PET-MAD-S 1.6 (machine-learned potential) gives Sn3Se2Te (#139) (+1% biaxial strain parallel to (100)) an average volume per atom of 29.5 A^3/atom.